DFT results

Sc2Ge2Te5 in R3m, #160, neutral native Ge interstitial (Ge_i), 36-atom cell, from the pure elements | r2SCAN+SOC (remark: doubtful: it includes the strain energy of another functional's geometry) | formation energy E_f 1.51 eV
GaAl3As2Sb2 in Cm, #8 | DD-PBE0 | calculated E_g 0.93 eV
MgNiSn2 in Cmmm | DFT-HSE06 (remark: doubtful: it includes the strain energy of another functional's geometry) | formation energy per atom -0.17 eV atom⁻¹
SrCaHfBiO6 in Cm, #8 | SevenNet-0 (machine-learned potential) | highest Gamma-point phonon wavenumber of the calculated cell 686.0 1/cm
Sc4SSe5 in C2/m, neutral Sc vacancy (next to 1 S and 5 Se), 30-atom cell | DFT-PBEsol | DOS within ~0.4 eV of E_F 0.155 states/eV per atom
Y4GaTeSe2 in P2/m, #10, neutral missing Se atom (V_Se) (site 2 of 2), 32-atom cell | DFT-r2SCAN | average nearest-neighbor outward relaxation at the defect site 0.030 angstrom | largest atomic shift in the host crystal 0.045 angstrom
Sn3ZnO4 in Amm2, #38, nanosheet, 3 layers | BEEF-vdW (remark: doubtful) | EA 3.04 eV
Cr2GaN (11-20) surface in R3m, #160, 4.2 Å film | DFT-PBEsol | surface energy per unit area 2.01 J/m^2